Simulation summary

Task: estimate the MACE-MPA-0 (machine-learned potential) result for a neutral magnesium vacancy (site 2 of 2) in Mg2TiSiO6 in R3 (vs. pure elements, 40 atoms/cell).
Answer: defect formation enthalpy ΔHf 7.3 eV

Q: What does DFT (PBEsol) give for a neutral carbon vacancy in GeSi2C2Sn in I-4m2 (vs. pure elements, 30 atoms/cell)?
A: The defect formation enthalpy ΔHf is -0.4 eV.

Task: estimate the DFT (PBE) result for a neutral hydrogen interstitial in rock-salt SnP (vs. pure elements, 32 atoms/cell) (remark: doubtful).
Answer: defect formation enthalpy ΔHf 0.8 eV

Q: What does PET-OMat-S (machine-learned potential) give for a neutral germanium vacancy (next to 4 Hf, 2 Si and 2 Ti) in HfTiSi3Ge in Cm (vs. pure elements, 24 atoms/cell)?
A: The defect formation enthalpy ΔHf is 0.9 eV.

Q: What does SevenNet-l3i5 (machine-learned potential) give for a neutral lutetium vacancy in LuGaO3 in C2/m (vs. pure elements, 30 atoms/cell)?
A: The defect formation enthalpy ΔHf is 13.7 eV.

Q: What does DFT (PBE) give for a neutral nitrogen interstitial in W2MoGe2Si4 in Cm (vs. pure elements, 27 atoms/cell)?
A: The defect formation enthalpy ΔHf is 2.6 eV.

Q: What does DFT (PBEsol) give for a neutral gallium vacancy in Ga2AlN3 in Imm2 (vs. pure elements, 30 atoms/cell)?
A: The defect formation enthalpy ΔHf is 7.6 eV.

Q: What does MACE-MPA-0 (machine-learned potential) give for a neutral Pb vacancy in Ba3HfPb2O9 in P4/mmm (30-atom cell, from the pure elements)?
A: The defect formation enthalpy ΔHf is 7.2 eV.